DFT results

We ran r²SCAN with spin–orbit coupling on conduction-band electrons in hexagonal Mo3WTe2S6 [P-6m2] (remark: The undoped crystal's own electrons and holes change the coefficient by 10 μV/K or more up to 10²⁰ per cm³ at 300 K, up to 10²⁰ at 600 K and up to 10²¹ at 900 K, and the second set's often at heavier doping and lower temperature too. Those values, of which some even have their sign reversed, hang on the overlap, and on giving electrons and holes the same relaxation time. r2SCAN can close a real gap) and found that its highest power factor over relaxation time (300 K) is 2.7 ×10¹⁰ W/(m K² s), its highest power factor over relaxation time (600 K) is 8.8 ×10¹⁰ W/(m K² s) and its highest power factor over relaxation time (900 K) is 15 ×10¹⁰ W/(m K² s).

We ran r²SCAN with spin–orbit coupling on rhombohedral Zn2TeSe [R3m] (remark: The undoped crystal's own electrons and holes change the coefficient by 10 μV/K or more up to 10¹⁸ per cm³ at 900 K, and the second set's often at heavier doping and lower temperature too. Those values hang on the gap, and on giving electrons and holes the same relaxation time. r2SCAN usually makes a gap too narrow. HSE06 gives these bands a gap of 1.26 eV) and found that its undoped Seebeck coefficient (600 K) is -311 μV/K and its undoped Seebeck coefficient (900 K) is -235 μV/K.

We ran HSE06 with spin–orbit coupling on conduction-band electrons in trigonal SnCaTeO6 [P312] and found that its highest power factor over relaxation time (300 K) is 2.7 ×10¹⁰ W/(m K² s), its highest power factor over relaxation time (600 K) is 7.4 ×10¹⁰ W/(m K² s) and its highest power factor over relaxation time (900 K) is 13 ×10¹⁰ W/(m K² s).

When monoclinic Al2ZnTe2Se2 [C2] (absolute temperature 600 K) is calculated with r²SCAN+rVV10, the lattice thermal conductivity is 3.3 W/(m K), the isotopically pure lattice thermal conductivity is 3.4 W/(m K), the lattice thermal conductivity in 100 nm grains is 2.2 W/(m K), the lattice thermal diffusivity is 2.2 mm²/s, the isochoric heat capacity is 1.49 MJ/(m³ K) and the heat capacity weighted anharmonic linewidth percent of frequency is 1.9.